| compound | case | method | remark | result |
|---|---|---|---|---|
| dissociative electron attachment to gas-phase TaCl3Br yielding Br⁻ and TaCl3 | - | r2SCAN-D4//ωB97X-D3(BJ) | not checked against measurements; a ground state's spin is unsure | thermochemical threshold energy at 0 K 0.47 eV |
| zincblende aluminum antimonide | hydrogen dopant on an antimony site, charge -2, H relaxed off the site, like an interstitial beside a vacancy | r2SCAN + T-matrix | not checked against measurements; the defect's scattering is probably a little low; a weak resonance can come from the cell's size; rough, as an atom is too loosely held to be harmonic | resonant phonon-scattering frequency 0.84 THz |
| *CH3CO → *CH3C + *O over Mo(110) | - | harmonic transition-state theory on r2SCAN+rVV10//rev-vdW-DF2 | the same calculation in rev-vdW-DF2 missed its lab check on barriers | log10 of the forward rate constant in s⁻¹ (200 °C) 10.7; log10 of the forward rate constant in s⁻¹ (300 °C) 11.2; log10 of the forward rate constant in s⁻¹ (400 °C) 11.5; log10 of the backward rate constant in s⁻¹ (300 °C, per site at unit coverages) -5.3 |
| amorphous indium gallium oxide with an atomic In:Ga ratio of 1:5 | O atom (bonded to 2 In and 2 Ga at 1.88 to 2.40 Å), defect-free, quenched sample 2 | r2SCAN with semicore states | such values missed their lab check; a learned potential made the glass | quadrupole coupling C_Q of ¹⁷O -4.11 MHz |
| a-Si3N4 slab terminated by NH2 (4.3 nm⁻²) and NH (4.3 nm⁻²) | reaction N-H* + HfCl4 → N-HfCl3* + HCl at a full inhibitor layer of 1,2-ethanedithiol (bound by ethanedithiol + NH2* → C2H5S2* + NH3; 3.4 per nm²), less one molecule per cell,, 1.16 nm² cell | ωB97M-V//r2SCAN+rVV10 | not checked against measurements; its edge-sharing tetrahedra may be unusually reactive; one patch of a glass that a learned potential made; other bonds change too; the reference layer relaxed to a lower form; the slab has a lower form | reaction energy (from the separated reactants to the adsorbed products) 0.14 eV; reaction energy (from the separated reactants to the separated products) 0.18 eV |
| H at the Σ9 (221)[1-10] symmetric tilt grain boundary in fcc Rh | interstitial, 2.31 solute atoms per nm² | r2SCAN + Landauer transport | this method missed its lab check on pure metals' clean boundaries; may not be converged | specific resistance added to the clean boundary's 0.003 fΩ m²; specific resistance 0.407 fΩ m²; mean electron reflection probability 47.9 %; Landauer conductance per area 1.175 ×10¹⁵ S/m² |
| Mo substituting for one Si atom at a depth of 0.6 Å in Co/Si-terminated CoSi(100) | - | rev-vdW-DF2 | this method missed its lab check on pure metals | segregation energy (from the like site 4.4 Å deep, negative if this site is favored) -0.44 eV |
| amorphous SiO2 with 4.1×10¹⁴ OH/cm² | reaction PhPO3H2 → C6H6O3P* + H* (by O-H scission, opening one of the surface's Si-O bonds; PhPO3H2 = phenylphosphonic acid), 1.45 nm² cell, gas at 10 Pa | transition-state theory on ωB97M-V//r2SCAN+rVV10 | r2SCAN+rVV10 missed its lab check on sticking probabilities; one patch of a glass that a learned potential made; the product can fall back, so it assumes a further step that takes 1 s; the slab has a lower form; with estimated vibrations | log10 of the net rate per site in s⁻¹, ignoring competing reactions (150 °C) -4.6; log10 of the net rate per site in s⁻¹, ignoring competing reactions (250 °C) -4.2; log10 of the net rate per site in s⁻¹, ignoring competing reactions (350 °C) -5.9; log10 of the net rate per site in s⁻¹, ignoring competing reactions (450 °C) -7.3 |
| interstitial F in amorphous In-Ga oxide (In:Ga = 3:1) | at a site where it rests at charge -1 as a fluoride ion, with F bonded to In at 2.12 Å, In at 2.21 Å, Fermi level at the conduction band minimum, against ½F2 | HSE | a learned potential made the glass; not checked against measurements; one site in one model | formation energy (charge -1) -2.73 eV |
| (10-14) MgCl2 | ligand transfer Cl* + H(Me2amd) → Me2amd* + HCl (Me2amd = N,N'-dimethylacetamidinate), which hands Me2amd to a top Mg atom (originally bonded to 5 Cl), 1.56 nm² cell | RPBE//r2SCAN+rVV10 | not checked against measurements; the product has a lower form | reaction energy (from the separated reactants to the separated products) 1.34 eV; desorption energy of the gaseous product -0.04 eV |
| amorphous InGaZnO4 (cooled at 270 K/ps) | O atom (bonded to 2 In and 1 Ga at 1.84 to 2.26 Å), defect-free, quenched sample 8 | r²SCAN | such values missed their lab check; a learned potential made the glass | quadrupole coupling C_Q of ¹⁷O 4.12 MHz; field-gradient asymmetry η 0.69 |
| fluorinated wurtzite ZnO(10-10) with 11.9 F/nm² | ligand transfer F* + AlCl(CH3)2 → Cl* + AlF(CH3)2, which hands Cl to a top Zn atom (originally bonded to 4 F and 1 O; already with 1 Cl in place of as many F), 1.34 nm² cell | r2SCAN+rVV10 | the surface is metastable, as it has a lower form | length of the new Cl-Zn bond in the product 2.31 Å |
| single Ru atom on freestanding graphene containing a 21.8° tilt grain boundary composed of 5-7 rings | - | HSE06+rVV10 on r2SCAN+rVV10 geometries | the same calculation in r2SCAN+rVV10 missed its lab check | binding energy (at its deepest site, against the free atom, positive if bound) 1.62 eV; energy relative to the free atom (at the transition state for passing through) 3.99 eV; energy relative to an adatom on the pristine sheet (at its deepest site) -0.26 eV; energy relative to an adatom on the pristine sheet (at the transition state for passing through) 5.35 eV |
| gaseous AlMe(NHMe) | name: methyl(methylamido)aluminium | binary-encounter-Bethe (BEB) theory on Hartree-Fock orbitals with an ωB97M-V threshold | not checked against measurements | total electron-impact ionization cross section at 8 eV 0.232 Å²; total electron-impact ionization cross section at 10 eV 0.717 Å²; total electron-impact ionization cross section at 12 eV 1.39 Å²; total electron-impact ionization cross section at 15 eV 2.58 Å²; total electron-impact ionization cross section at 20 eV 5.20 Å²; total electron-impact ionization cross section at 30 eV 8.68 Å² |
| HfCp(NMe2)3 adsorbed on bare Cu2O(111) | coverage 0.81 per nm², intact | ωB97M-V//r2SCAN+rVV10 | not checked against measurements; partly dissociated, with a bond stretched by over 18%; distant slab atoms move, so it may depend on the cell's size; the surface is metastable, as it has a lower form | adsorption energy (negative if bound) -3.65 eV |
| dipolar dissociation (DD) channel e⁻ + ReO(NH2) → O⁻ + [Re(NH2)]⁺ + e⁻ (gas phase) | - | B2GP-PLYP-D3(BJ)//ωB97X-D3(BJ) | not checked against measurements | thermochemical threshold energy at 0 K 12.79 eV |